DFT results

[DFT (r2SCAN)] NaCl-type ZnSe, (001) in-plane biaxial strain of +3%, no out-of-plane cell relaxation: calculated electronic band gap = 0.00 eV; vs lab value: unstrained ZnSe (F-43m): band gap 2.82 eV
[hybrid DFT (HSE06)] CN (Pnnm), ε_biax = +1.6% in the (010) plane (remark: doubtful: the k-points may have missed a band edge, or a crossing of bands): calculated electronic band gap = 5.15 eV
[DFT (r2SCAN)] Rb2Li2ZnCdSe4 (C222), cell parameters taken from Rb2Li2MgZnSe4: calculated electronic band gap = 2.30 eV
[hybrid DFT (HSE06)] YSc2In3S6 (C2/m): calculated electronic band gap = 1.09 eV
[DFT (PBEsol)] CuAuZnGeS4 (I-4): calculated electronic band gap = 0.26 eV
[HSE12s] RuCuAl2 (Fm-3m): calculated electronic band gap = 0.00 eV
[hybrid DFT (HSE06)] Au3AsTe4 (I-42m), on the lattice of Cu3AsTe4: calculated electronic band gap = 0.00 eV
[DFT (LDA)] Hf2TaNbSiGe (C2/c): calculated electronic band gap = 0.00 eV
[DFT (PBEsol)] Ta2Zr3 (Fmmm): calculated electronic band gap = 0.00 eV
[hybrid DFT (HSE06)] InAl3PSb3 (R3m), -1% uniaxial strain along [11-20]: calculated electronic band gap = 0.97 eV
[hybrid DFT (HSE06)] YTlSe2 (R-3m): calculated electronic band gap = 1.80 eV
[hybrid DFT (HSE06)] In2Al3N4Sb (R3m): calculated electronic band gap = 0.00 eV
[B1WC] AlBN2 (R3m), at a pressure of 6 GPa: calculated electronic band gap = 4.40 eV
[DFT (LDA)] CaHgCl2 (R-3m), +3.38% shear strain between [0001] and [11-20]: calculated electronic band gap = 3.03 eV
[hybrid DFT (HSE06)] Ca3ZnO4 (Pm): calculated electronic band gap = 3.48 eV
[hybrid DFT (HSE06)] NiAgCu3 (R3m): calculated electronic band gap = 0.00 eV